Compound	Space group	Case	Theory	Remark	Substitution energy [eV]
Ba1 In2 O4	I4_1/amd, tetragonal	F(O) defect, 1 in 16	WC	doubtful: it includes the strain energy of another functional's geometry	-0.64
Cd2 Hg1 S3	P1, triclinic	Bi(Cd) defect (site 2 of 3), 1 in 12	DFT-LDA	doubtful: it includes the strain energy of another functional's geometry	2.07
Rh2NiZn4	I4/mmm	Ga substituting for Zn, 1 in 16	r²SCAN	-	-0.61
Cu2 Ge1 Te4 Zn1	I-42m, tetragonal	Zr(Zn) defect, 1 in 4	r2SCAN+rVV10	-	0.07
Br1 Cs2 I5 Ta1	I4mm, tetragonal	S(Br) defect, 1 in 4	PET-MAD-S 1.6 (machine-learned potential)	-	-0.26
ZrCu2Ga	P63/mmc	Nb substituting for Zr, 1 in 8	r2SCAN+SOC	-	1.14
Co12 Mo2 Ti1 W1	P-6m2, hexagonal	Re(Mo) defect, 1 in 6	HSE	-	0.26
Al4 Au2 Si1 Y1	P4/nmm, tetragonal	Pt(Au) defect (5-fold site), 1 in 8	r2SCAN+D3(BJ)-ATM+SOC	-	-1.36
Rh2 Ru1 Zr3	P-3m1, trigonal	Hf(Zr) defect (next to 5 Rh and 3 Ru), 1 in 18	GGA-PBEsol	-	-0.17
Re1 S1 Te1	F-43m, cubic	Cd(Re) defect, 1 in 16	HSE	doubtful: it includes the strain energy of another functional's geometry	2.94
Mo2 S6 Sn1	P3m1, trigonal	Fe(Mo) defect (site 1 of 2), 1 in 8	HSE	doubtful: it includes the strain energy of another functional's geometry	3.54
Ir1 Sr1 Zn2	P6_3/mmc, hexagonal	Li(Zn) defect, 1 in 16	DFT-LDA	doubtful: it includes the strain energy of another functional's geometry	0.36
zircon-type ScVO4	-	Ta(V) defect, 1 in 6	PET-MAD-S 1.6 (machine-learned potential)	-	-0.70
ordered Ge0.5Si0.5O2	Cmmm, orthorhombic	As(O) defect (next to 2 Ge and 1 Si), 1 in 32	HSE	-	10.14
Mo3 Nb1 S6 Se2	Pm, monoclinic	Sb(Se) defect (next to 1 Mo and 2 Nb), 1 in 4	rVV10	-	1.65
alpha-Pt2Si	-	Rh(Si) defect, 1 in 8	r²SCAN	doubtful	3.83